DFT results

At the r2SCAN+rVV10 level, the reaction Si-OH + CH3OH → Si-OCH3 + H2O of one molecule with one Si-OH bond in SiO2 glass with six Si atoms per OH group (represented by Si36O75H6) (at one 1.61 Å bond picked as typical, with the attacked Si bonded to 4 O, and the leaving O to 1 H and 1 Si at an angle of 122° to the bond, in the product) (remark: the glass is a bond-switching model) shows a distance from the attacked Si to the molecule's O of 1.60 Å.